Calculated properties

tetragonal Ni2SrBa3Sb2O12 [P-4m2, No. 115]; PBEsol; reflectance at 589 nm: 30.88 %; refractive index at 589 nm: 1.292; extinction coefficient at 589 nm: 1.491; refractive index at 193 nm: 2.312; extinction coefficient at 193 nm: 0.368
tetragonal Y3Mg2 [P4/mmm, No. 123], at 6 GPa; revTPSS; reflectance at 589 nm: 55.01 %; extinction coefficient at 589 nm: 3.245; extinction coefficient at 193 nm: 1.708
tetragonal Zn4S2SeTe [P4/mmm, No. 123]; r²SCAN; reflectance at 589 nm: 30.85 %; refractive index at 589 nm: 3.482; extinction coefficient at 589 nm: 0.231; refractive index at 193 nm: 1.496; extinction coefficient at 193 nm: 2.215
CrB-type niobium monoboride [Cmcm, No. 63]; OFR2; reflectance at 589 nm: 52.83 %; refractive index at 589 nm: 3.206; extinction coefficient at 589 nm: 3.082; refractive index at 193 nm: 2.035; extinction coefficient at 193 nm: 2.427
YWAs3 [P21/m], -1.5% biaxial strain in the (001) plane, other dimensions held; r²SCAN; reflectance at 589 nm: 38.48 %; refractive index at 589 nm: 2.705; extinction coefficient at 589 nm: 1.965; refractive index at 193 nm: 1.523; extinction coefficient at 193 nm: 1.653
Sc2MnAgC [P4/mmm], +2.25% shear strain between [001] and [110]; MVS; reflectance at 589 nm: 39.41 %; refractive index at 589 nm: 2.526; extinction coefficient at 589 nm: 2.060; refractive index at 193 nm: 1.595; extinction coefficient at 193 nm: 1.793
Zr5Cu3 [P4/mmm]; r²SCAN; reflectance at 589 nm: 56.56 %; refractive index at 589 nm: 3.153; extinction coefficient at 589 nm: 3.433; refractive index at 193 nm: 1.163; extinction coefficient at 193 nm: 2.018
rhombohedral Au3LiNaKP2 [R3m, No. 160]; r²SCAN (remark: doubtful); reflectance at 589 nm: 33.48 %; extinction coefficient at 589 nm: 1.699
BiF3 [Cmcm]; GW (G0W0 from r²SCAN) (remark: doubtful: the result may owe much to the strain of another method's geometry); reflectance at 589 nm: 7.686 %; refractive index at 589 nm: 1.767; refractive index at 193 nm: 2.101; extinction coefficient at 193 nm: 0.000 [experiment: BiF3 (cubic, Fm-3m): refractive index = 1.74 (at 589 nm)]
tetragonal Al4CoCr3 [P4/mmm, No. 123]; r²SCAN; reflectance at 589 nm: 47.36 %; refractive index at 589 nm: 3.334; extinction coefficient at 589 nm: 2.559; refractive index at 193 nm: 2.333; extinction coefficient at 193 nm: 2.084
face-centered cubic gold, +1.5% biaxial strain in the (111) plane, other dimensions held; MVS; reflectance at 589 nm: 92.45 %; refractive index at 589 nm: 0.214; extinction coefficient at 589 nm: 3.146; refractive index at 193 nm: 1.374; extinction coefficient at 193 nm: 1.210 [experiment: unstrained Au (fcc, Fm-3m): refractive index = 0.179 (at 1000 nm)]
MgPd3Cu2 [P-3m1], +4.5% biaxial strain in the (10-10) plane; r²SCAN-L; reflectance at 589 nm: 59.15 %; refractive index at 589 nm: 2.278; extinction coefficient at 589 nm: 3.400; refractive index at 193 nm: 1.063; extinction coefficient at 193 nm: 1.281
Zr6AlSi [P-6m2]; mTASK; reflectance at 589 nm: 51.59 %; refractive index at 589 nm: 3.496; extinction coefficient at 589 nm: 2.945; refractive index at 193 nm: 1.791; extinction coefficient at 193 nm: 2.066
hexagonal Ti2PSb [P63/mmc, No. 194]; AM05; reflectance at 589 nm: 42.53 %; refractive index at 589 nm: 3.372; extinction coefficient at 589 nm: 2.087; refractive index at 193 nm: 1.354; extinction coefficient at 193 nm: 2.437
Re3Fe3Ga2 [Pmmm], on the lattice of Mn3Fe3Ga2; r²SCAN (remark: doubtful); reflectance at 589 nm: 63.48 %; refractive index at 589 nm: 3.467; extinction coefficient at 589 nm: 4.245; refractive index at 193 nm: 1.578; extinction coefficient at 193 nm: 2.192
Hf3Au5 [P4/mmm], on the lattice of Ti3Au5; BEEF-vdW; reflectance at 589 nm: 48.10 %; refractive index at 589 nm: 3.364; extinction coefficient at 589 nm: 2.623; refractive index at 193 nm: 1.812; extinction coefficient at 193 nm: 2.502
tetragonal uranium diantimonide [P4/nmm, No. 129], +1.5% uniaxial strain along [100]; LDA; reflectance at 589 nm: 54.45 %; refractive index at 589 nm: 3.681; extinction coefficient at 589 nm: 3.226; refractive index at 193 nm: 1.322; extinction coefficient at 193 nm: 2.769
orthorhombic Zn2Cd2MgO5 [F222, No. 22]; HSE06; reflectance at 589 nm: 16.18 %; refractive index at 589 nm: 2.327; extinction coefficient at 589 nm: 0.190; refractive index at 193 nm: 1.873; extinction coefficient at 193 nm: 0.424
orthorhombic RhCo3Ru2 [Pmm2, No. 25]; r²SCAN; reflectance at 589 nm: 69.25 %; refractive index at 589 nm: 3.602; extinction coefficient at 589 nm: 5.067; refractive index at 193 nm: 0.967; extinction coefficient at 193 nm: 2.140
rhombohedral IrNaF6 [R-3m, No. 166]; PBEsol; reflectance at 589 nm: 11.82 %; refractive index at 589 nm: 2.048; extinction coefficient at 589 nm: 0.006; refractive index at 193 nm: 2.328; extinction coefficient at 193 nm: 0.541
tetragonal MoLa2O6 [I-42m, No. 121], at 6 GPa; HSE06+BSE; reflectance at 589 nm: 13.20 %; refractive index at 589 nm: 2.141
hexagonal GaMo4C2P [P-6m2, No. 187]; PBEsol; reflectance at 589 nm: 55.46 %; refractive index at 589 nm: 2.834; extinction coefficient at 589 nm: 3.279; refractive index at 193 nm: 2.229; extinction coefficient at 193 nm: 2.770
tetragonal CoBaO2 [P4/nmm, No. 129]; PBEsol (remark: not the ground state); reflectance at 589 nm: 11.27 %; refractive index at 589 nm: 1.874; extinction coefficient at 589 nm: 0.434; refractive index at 193 nm: 2.150; extinction coefficient at 193 nm: 0.990
tetragonal CuNi4La2Si3 [P-4m2, No. 115], -0.5% biaxial strain in the (110) plane; PBEsol; reflectance at 589 nm: 53.42 %; refractive index at 589 nm: 2.493; extinction coefficient at 589 nm: 3.034; refractive index at 193 nm: 1.637; extinction coefficient at 193 nm: 1.868
cubic Cr7Si [Pm-3, No. 200]; r²SCAN; reflectance at 589 nm: 64.81 %; refractive index at 589 nm: 4.202; extinction coefficient at 589 nm: 4.551; refractive index at 193 nm: 1.185; extinction coefficient at 193 nm: 2.546
tetragonal Au3Lu2Y [P4/mmm, No. 123]; PBEsol (remark: doubtful: two programs disagree under PBEsol); reflectance at 589 nm: 56.36 %; refractive index at 589 nm: 1.243; refractive index at 193 nm: 1.620
AlB2-type niobium diboride [P6/mmm, No. 191]; optPBE-vdW; reflectance at 589 nm: 74.03 %; refractive index at 589 nm: 1.724; extinction coefficient at 589 nm: 4.373; refractive index at 193 nm: 2.390; extinction coefficient at 193 nm: 2.329
tetragonal In7N2P5 [I-4m2, No. 119]; PBEsol; reflectance at 589 nm: 30.79 %; refractive index at 589 nm: 3.272; refractive index at 193 nm: 1.287; extinction coefficient at 193 nm: 2.409
hexagonal Zr4ZnC2Bi [P-6m2, No. 187]; r²SCAN; reflectance at 589 nm: 51.09 %; refractive index at 589 nm: 2.361; extinction coefficient at 589 nm: 2.830; refractive index at 193 nm: 1.903; extinction coefficient at 193 nm: 2.127
rhombohedral ZnCd4O5 [R3m, No. 160], at 8 GPa; PBEsol; reflectance at 589 nm: 15.12 %; refractive index at 589 nm: 2.049; extinction coefficient at 589 nm: 0.600; refractive index at 193 nm: 1.936; extinction coefficient at 193 nm: 0.655
In2AlSb2As [P3m1]; r²SCAN; reflectance at 589 nm: 40.46 %; refractive index at 589 nm: 4.185; extinction coefficient at 589 nm: 1.110; refractive index at 193 nm: 0.902; extinction coefficient at 193 nm: 2.256
hexagonal Au3CuNi8 [P-6m2, No. 187]; r²SCAN; reflectance at 589 nm: 65.31 %; refractive index at 589 nm: 2.302; extinction coefficient at 589 nm: 3.955; refractive index at 193 nm: 1.313; extinction coefficient at 193 nm: 1.605